{"compound": "NaLuCl4 (sodium lutetium chloride)", "space_group": "#60", "method": "r2SCAN+rVV10", "mean Bader basin volume (Na) [Å³]": 9.3, "mean Bader basin volume (Lu) [Å³]": 13.3, "mean Bader basin volume (Cl) [Å³]": 33.2}
{"compound": "intermetallic Sc4Ni2RhAu", "space_group": "#166", "method": "r²SCAN", "mean Bader basin volume (Sc) [Å³]": 10.7, "mean Bader basin volume (Ni) [Å³]": 19.9, "mean Bader basin volume (Rh) [Å³]": 25.1, "mean Bader basin volume (Au) [Å³]": 27.6}
{"compound": "Ag12Zn2Ga5", "space_group": "C2/m", "method": "r²SCAN", "mean Bader basin volume (Ag) [Å³]": 18.0, "mean Bader basin volume (Zn) [Å³]": 13.6, "mean Bader basin volume (Ga) [Å³]": 16.2}
{"compound": "intermetallic VNi2Pt2", "space_group": "#15", "method": "r²SCAN", "mean Bader basin volume (V) [Å³]": 8.9, "mean Bader basin volume (Ni) [Å³]": 10.7, "mean Bader basin volume (Pt) [Å³]": 17.0}
{"compound": "LuAgW2O8", "space_group": "C2/m", "method": "r²SCAN", "mean Bader basin volume (Ag) [Å³]": 18.4, "mean Bader basin volume (Lu) [Å³]": 11.5, "mean Bader basin volume (W) [Å³]": 9.0, "mean Bader basin volume (O) [Å³]": 12.6}
{"compound": "chromium(V) fluoride (CrF5)", "space_group": "#19", "method": "r2SCAN+U+rVV10", "mean Bader basin volume (Cr) [Å³]": 5.9, "mean Bader basin volume (F) [Å³]": 14.1}
{"compound": "HfNi9Ge2 (hafnium nickel germanide)", "space_group": "#123", "method": "r²SCAN", "mean Bader basin volume (Hf) [Å³]": 11.7, "mean Bader basin volume (Ni) [Å³]": 11.3, "mean Bader basin volume (Ge) [Å³]": 12.5}
{"compound": "intermetallic Y2Pd3AuGa4", "space_group": "#115", "method": "r²SCAN", "mean Bader basin volume (Y) [Å³]": 16.3, "mean Bader basin volume (Pd) [Å³]": 22.2, "mean Bader basin volume (Au) [Å³]": 23.6, "mean Bader basin volume (Ga) [Å³]": 15.9}